Computed values

1. bare Cu(100), surface Cu atom (bonded to 8 Cu, and to Cl of the adsorbate; level with the adsorbate-free surface's top heavy atom; one of 4 alike) beside reacted MoO2Cl2 (split into ClMoO2 (on Cu) and Cl (on Cu)), coverage 0.99 per nm²: r2SCAN ΔSCF on r2SCAN+rVV10 geometries (remark: its lab check passed, but had no case like this; other products may be lower) Cu 2p3/2 core-electron binding energy (CEBE) from E$_{F}$ on a scale anchored to one measured line 932.55 eV, Cu 2p3/2 relative binding energy (substrate line set to zero) -0.25 eV, initial-state component of the Cu 2p3/2 binding energy shift with respect to the substrate line -0.60 eV, final-state component of the Cu 2p3/2 CLS (referenced to the substrate line) 0.35 eV